DFT results

According to HSE06, TiBAsO6 (Fdd2) has a net magnetic moment of 0.00 μB per atom.

At the rev-vdW-DF2 level, Te₇Br₂ (C2/m) shows a density of 5.95 g/cm³, an energy above competing phases of 44 meV/atom and a states at Fermi level of 0.30 per eV per atom.

At the PBEsol level, the Ti-Pb-Bi compound Ti₆PbBi (Pm3̄) shows a formation energy of -0.14 eV per atom.

According to r2SCAN+rVV10, CrSI (P2₁/m) has a density of 4.58 g/cm³, an energy above competing phases of 70 meV/atom and a cohesive energy of 3.56 eV/atom.

At the r2SCAN+rVV10 level, sodium lutetium tantalum oxide (NaLu₂TaO₆) (R3) shows a formation energy of -3.37 eV per atom.

According to PBE, zirconium osmium silicide (ZrOsSi) (P6̄2m) has a volume of 16.1 Å³ per atom.

At the r2SCAN level, EuIrGe (Pnma) shows a bulk modulus of 110 GPa.

According to r2SCAN+rVV10, potassium bismuth oxide (KBiO₂) (Fdd2) has a formation energy of -1.50 eV per atom.

At the r2SCAN+rVV10 level, calcium beryllium selenide (CaBe₂Se₃) (Cmc2₁) shows a calculated band gap of 2.71 eV.

At the PBE level, LiCo6Ge4P2 (P6/mmm) shows a volume of 12.5 Å³ per atom.

According to r2SCAN, Li2Mn2OS2 (I4/mmm) has a volume of 15.0 Å³ per atom.

At the r2SCAN level, calcium bromide (CaBr₂) (C2/c) shows a density of 3.12 g/cm³, an energy above competing phases of 15 meV/atom and a cohesive energy of 3.88 eV/atom. In experiments on CaBr2 (Pnnm), the cohesive energy is 263.8 kcal/mol, or 3.813 eV per atom (298 K). In experiments on CaBr2 (rhombic, Pnnm), the density is 3.38 g/cm³.

At the derived from diffusion Monte Carlo on cohesion (with LDA's fixed nodes, against r2SCAN) level, BaSe2 (C2/c) shows a lowering of the cohesive energy by diffusion Monte Carlo of -0.01 eV per atom.

At the r2SCAN+U level, aluminum titanium vanadium oxide (Al₂TiVO₆) (P1) shows a net magnetic moment of 0.30 μB per atom.

According to PBE, Be4OF6 (R3) has a volume of 9.7 Å³ per atom.

According to PBEsol, YPaPt2 (Pmmn) has a density of 13.60 g/cm³ and a states at Fermi level of 1.03 per eV per atom.

According to HSEsol, gamma-CuBr (F-43m) has a calculated band gap of 2.08 eV. Experiment gives it a band gap of 3.0 eV.

At the PBE0 level, lithium neodymium sulfide (LiNdS₂) (Pm) (remark: 4f levels left out) shows a band gap by PBE0 of 1.51 eV.

According to r2SCAN, La2MnAs2Te (Pmmn) has a volume of 28.9 Å³ per atom.

At the r2SCAN level, the Ba-Ca-Ga-Bi compound Ba₃Ca₃GaBi₂ (P6̄2m) shows a calculated band gap of 0.00 eV.

According to PBE, aluminum boride (AlB₂) (R3m) has a net magnetic moment of 0.00 μB per atom.

At the HSE06 level, calcium hafnium oxide (CaHfO₃) (R3̄) shows a net magnetic moment of 0.00 μB per atom.

According to r2SCAN, lutetium osmium carbide (Lu₃OsC₄) (Immm) has a formation energy of -0.43 eV per atom.

According to G0W0 with the Bethe-Salpeter equation (from r2SCAN), calcium oxide (CaO₂) (Pa3̄) has an energy of the lowest direct exciton by G0W0 and the Bethe-Salpeter equation of 4.50 eV and a calculated binding energy of the exciton that the optical gap counts of 2.64 eV.

According to r2SCAN+D4, La(OH)₃·H₂O (Pmn2₁) has a formation energy of -1.80 eV per atom.

At the r2SCAN level, L12 Mg₃Sn shows a density of 3.60 g/cm³, a cohesive energy of 2.24 eV/atom and a states at Fermi level of 0.338 per eV per atom.

At the a study of an altermagnet's splitting in HSE06 (with r2SCAN's k-mesh correction) level, ThVS3 (Pnma) shows a mean altermagnetic splitting in HSE06 of 0.021 eV.

At the r2SCAN level, barium manganese oxide (Ba₂Mn₂O₅) (C2) shows a formation energy of -2.56 eV per atom.

According to r2SCAN+rVV10, NaGeO₂(OH) (P2₁) has a formation energy of -1.71 eV per atom.

At the PBE level, chromium nitride (CrN) (R3̄m) shows a net magnetic moment of 0.04 μB per atom.

According to r2SCAN+U, lithium cobalt chromium oxide (LiCo₃CrO₅) (C2) has a density of 5.65 g/cm³ and an energy above competing phases of 39 meV/atom.

According to r2SCAN+rVV10, TlPb2Te4 (P-3m1) has a formation energy of -0.32 eV per atom.